Simulation summary

Calculations on tungsten at the niobium position in Ta2NbSi2 (space group P4/mbm) (1 in 6) with PET-OMat-S (machine-learned potential) yield a ΔE_sub of 0.81 eV.